| compound | symmetry | theory | electron effective mass [m_e] |
|---|---|---|---|
| C1 Cl1 O2 Si1 | C2/m | r²SCAN+rVV10 | 6.64 |